[r2SCAN+rVV10] SiO2(101) (α-cristobalite, 4.9 single silanols/nm²), band of the rock of CH3 bonded to N (the 3rd highest in wavenumber of 4 such; 2 modes per cell) at the reacting site after the step Hf-O-H* + SiH(NMe2)3 → Hf-O-SiH(NMe2)2* + HNMe2 (earlier: HfCl4 binds at O-H and loses Cl as HCl, then H2O replaces the grafted group's Cl with OH, releasing HCl (three times)), 1.6 nm² supercell (remark: not checked against measurements; the product may have lower forms): infrared intensity (per cell, field normal to the surface) = 0.0 km/mol